First-principles data

HfZrNbN$_{3}$ (space group Imm2, No. 44), (010)-oriented surface, slab thickness = 9.0 Å
functional: DFT (PBEsol)
work function: 2.46 eV

Ag$_{3}$Cd (space group P6$_{3}$/mmc, No. 194), (0001)-oriented surface, slab thickness = 9.5 Å
functional: DFT (PBEsol)
work function: 4.61 eV

Hf$_{3}$SSe$_{3}$Te$_{2}$ (space group Cm, No. 8), two-dimensional crystal, layer number N = 1
functional: PBE+D3(BJ)
work function: 4.90 eV

tin ditelluride (SnTe$_{2}$) (space group Pa$\bar{3}$, No. 205), (001)-oriented surface, slab thickness = 3.7 Å
functional: r2SCAN meta-GGA
remark: doubtful
work function: 4.10 eV

Mn$_{2}$SiGe (space group P2$_{1}$, No. 4), (001)-oriented surface, slab thickness = 13.8 Å
functional: DFT (PBEsol)
work function: 4.33 eV

Ta$_{2}$AsP (space group Imm2, No. 44), (100)-oriented surface, slab thickness = 10.1 Å
functional: DFT (PBE)
work function: 4.66 eV

TaWMo (space group Fmm2, No. 42), (100)-oriented surface, slab thickness = 7.9 Å
functional: DFT (PBEsol)
work function: 4.18 eV

tantalum mononitride (TaN), slab model of the (10$\bar{1}$0) surface, approximately 8 Å thick
functional: DFT (PBE)
work function: 4.33 eV